DFT results

crystal  symmetry  system  functional  average nearest-neighbor distance around Sr (CN = 3) [Å]
orthorhombic TaBiPbSrO$_6$  Amm2  2 + 2 superlattice  PBEsol  2.469